Simulation summary

bare TiN(100) surface, reaction Ru(tmm)(CO)3 → Ru(tmm)(CO)2* + CO* (Ru(tmm)(CO)3 = tricarbonyl(trimethylenemethane)ruthenium) at a full inhibitor layer of thiophene (bound by thiophene → C4H3S* + ½ H2; 3.9 per nm²), 1.78 nm² cell, gas at 10 Pa by transition-state theory on optB88-vdW//r2SCAN+rVV10 (remark: not checked against measurements; from a constrained structure, not a true saddle; its electronic state is in doubt; the top may be a constrained point on the way into the layer; with estimated vibrations) → log10 of the first-order rate constant for reaction of the adsorbed species, in s⁻¹, at 250 °C -4.7
clean (0001) facet of Ru, reaction MoO2Cl2 → MoO2Cl* + Cl* at a full inhibitor layer of ethanol (bound by EtOH → C2H5O* + ½ H2; 5.7 per nm²), less one molecule per cell,, 1.57 nm² cell, gas at 10 Pa by transition-state theory on optB88-vdW//r2SCAN+rVV10 (remark: not checked against measurements; from a constrained structure, not a true saddle; the adsorbed precursor is ionized, so this holds only at about one per cell; the inhibitors move aside, over an unknown barrier; the top may be a constrained point on the way into the layer; with estimated vibrations) → log10 of the first-order rate constant for reaction of the adsorbed species, in s⁻¹, at 400 °C 9.5
aminated monoclinic HfO2(001) surface with 3.8 NH2 and 3.8 OH groups per nm² (all in bridging sites), reaction SiMe3(NMe2) → SiMe3* + NMe2* (SiMe3(NMe2) = (dimethylamino)trimethylsilane), 1.06 nm² cell, gas at 10 Pa by transition-state theory on ωB97M-V//r2SCAN+rVV10 (remark: r2SCAN+rVV10 missed its lab check on sticking probabilities; the slab has a lower form; with estimated vibrations) → log10 of the first-order rate constant for reaction of the adsorbed species, in s⁻¹, at 250 °C 2.1
clean (110) facet of Mo, reaction MoO2Cl2 → MoOCl2* + O* at a full inhibitor layer of butylphosphonic acid (bound by BuPO3H2 → PC4H10O3* + ½ H2; 5.9 per nm²), 1.54 nm² cell, gas at 10 Pa by transition-state theory on optB88-vdW//r2SCAN+rVV10 (remark: not checked against measurements; a structure isn't fully relaxed; from a constrained structure, not a true saddle; its electronic state is in doubt; the adsorbed precursor is ionized, so this holds only at about one per cell; the inhibitors move aside, over an unknown barrier; with estimated vibrations) → log10 of the first-order rate constant for reaction of the adsorbed species, in s⁻¹, at 400 °C -30.9
a-Si3N4 slab terminated by NH2 (4.3 nm⁻²) and NH (4.3 nm⁻²), reaction OctSH → C8H17S* + H* (by S-H scission, opening one of the surface's Si-N bonds; OctSH = 1-octanethiol), 2.33 nm² cell, gas at 10 Pa by transition-state theory on rev-vdW-DF2//r2SCAN+rVV10 (remark: this method missed its lab check on sticking probabilities; its edge-sharing tetrahedra may be unusually reactive; one patch of a glass that a learned potential made; the slab has a lower form; with estimated vibrations) → log10 of the first-order rate constant for reaction of the adsorbed species, in s⁻¹, at 250 °C 2.5
amorphous Ta2O5 surface bearing 4.7 OH groups per nm², reaction MoCl5 → MoCl4* + Cl* at a full inhibitor layer of ethanol (bound by EtOH + OH* → C2H5O* + H2O; 4.7 per nm²), less one molecule per cell,, 1.27 nm² cell, gas at 10 Pa by transition-state theory on rev-vdW-DF2//r2SCAN+rVV10 (remark: not checked against measurements; from a constrained structure, not a true saddle; one patch of a glass that a learned potential made; the slab has a lower form; with estimated vibrations) → log10 of the first-order rate constant for reaction of the adsorbed species, in s⁻¹, at 400 °C 4.1
amorphous SiO2 surface bearing 4.1 OH groups per nm², reaction Ru(chd)(CO)3 → Ru(chd)(CO)2* + CO (Ru(chd)(CO)3 = tricarbonyl(1,3-cyclohexadiene)ruthenium) at a full inhibitor layer of butylphosphonic acid (bound by BuPO3H2 + OH* → PC4H10O3* + H2O; 3.4 per nm²), 1.45 nm² cell, gas at 10 Pa by transition-state theory on HSE06-D3(BJ)//r2SCAN+rVV10 (remark: not checked against measurements; from a constrained structure, not a true saddle; one patch of a glass that a learned potential made; the slab has a lower form; with estimated vibrations) → log10 of the first-order rate constant for reaction of the adsorbed species, in s⁻¹, at 250 °C -27.9
clean (111) facet of Cu, reaction iPrOH → C3H7O* + H* (by C-H scission; iPrOH = isopropanol), 0.88 nm² cell, gas at 10 Pa by transition-state theory on rev-vdW-DF2//r2SCAN+rVV10 (remark: this method missed its lab check on sticking probabilities; a structure isn't fully relaxed; with estimated vibrations) → log10 of the first-order rate constant for reaction of the adsorbed species, in s⁻¹, at 250 °C 1.5
amorphous Al2O3 with 7.2 OH per nm², reaction C3H9Si* + H2 → C3H10Si + H* at a full inhibitor layer of hexamethyldisilazane (bound by SiMe3(NHSiMe3) + H* → SiC3H9* + SiC3H11N; 2.7 per nm²), 1.11 nm² cell, gas at 10 Pa by transition-state theory on optB88-vdW//r2SCAN+rVV10 (remark: r2SCAN+rVV10 missed its lab check on layers' densities and losses; one patch of a glass that a learned potential made; the slab has a lower form; with estimated vibrations) → log10 of the first-order rate constant for reaction of the adsorbed species, in s⁻¹, at 250 °C -11.9
2×1 reconstruction of Si(100) with one NH2 and one H coadsorbed on each dimer and NH2 at the same end of every dimer in a row, reaction Si-H* + SiMe3(NMe2) → Si-NMe2* + SiHMe3 (SiMe3(NMe2) = (dimethylamino)trimethylsilane), 1.18 nm² cell, gas at 10 Pa by transition-state theory on ωB97M-V//r2SCAN+rVV10 (remark: r2SCAN+rVV10 missed its lab check on sticking probabilities; a higher saddle may lie on the way; an unconfirmed saddle; from a constrained structure, not a true saddle; with estimated vibrations) → log10 of the first-order rate constant for reaction of the adsorbed species, in s⁻¹, at 250 °C -5.0
Ge(100)-(2×1) with H-Ge-Ge-H surface dimers (one H per dimer atom), reaction Ge-H* + SiH3Cl → Ge-SiH2Cl* + H2, 1.28 nm² cell, gas at 10 Pa by transition-state theory on rev-vdW-DF2//r2SCAN+rVV10 (remark: this method missed its lab check on sticking probabilities; with estimated vibrations) → log10 of the first-order rate constant for reaction of the adsorbed species, in s⁻¹, at 250 °C -5.2
clean (110) facet of W, reaction MoO2Cl2 → MoO2Cl* + Cl* at a full inhibitor layer of acetic acid (bound by AcOH → C2H3O2* + ½ H2; 7.4 per nm²), less one molecule per cell,, 1.48 nm² cell, gas at 10 Pa by transition-state theory on optB88-vdW//r2SCAN+rVV10 (remark: not checked against measurements; an unconfirmed saddle; the inhibitors move aside, over an unknown barrier; with estimated vibrations) → log10 of the first-order rate constant for reaction of the adsorbed species, in s⁻¹, at 400 °C 0.9
hydroxylated m-ZrO2(-111), bridging OH coverage 4.5 nm⁻², reaction [C4H10O3P]H* + MoO2Cl2 → [C4H10O3P]MoOCl2(OH)* at a full inhibitor layer of butylphosphonic acid (bound by BuPO3H2 + OH* → PC4H10O3* + H2O; 4.5 per nm²), less one molecule per cell,, 1.33 nm² cell, gas at 10 Pa by transition-state theory on HSE06-D3(BJ)//r2SCAN+rVV10 (remark: not checked against measurements; an unconfirmed saddle; the reference layer relaxed to a lower form; with estimated vibrations) → log10 of the first-order rate constant for reaction of the adsorbed species, in s⁻¹, at 400 °C 0.3
amorphous TiO2 with 4.1 OH per nm², reaction O-[C4H12NSi]* + Ru(EtCp)2 → O-Ru(EtCp)* + [C4H12NSi]EtCp* (Ru(EtCp)2 = bis(ethylcyclopentadienyl)ruthenium) at a full inhibitor layer of bis(dimethylamino)dimethylsilane (bound by SiMe2(NMe2)2 + H* → SiC4H12N* + C2H7N; 2.0 per nm²), less one molecule per cell,, 1.46 nm² cell, gas at 10 Pa by transition-state theory on optB88-vdW//r2SCAN+rVV10 (remark: not checked against measurements; an unconfirmed saddle; one patch of a glass that a learned potential made; with estimated vibrations) → log10 of the first-order rate constant for reaction of the adsorbed species, in s⁻¹, at 250 °C -20.9